Calculated properties

| compound | space group | theory | density of states within about 0.4 eV of the Fermi energy [states/eV per atom] |
|---|---|---|---|
| V$_{4}$Ru$_{4}$Ni$_{5}$ | No. 87 | r2SCAN+rVV10 | 0.890 |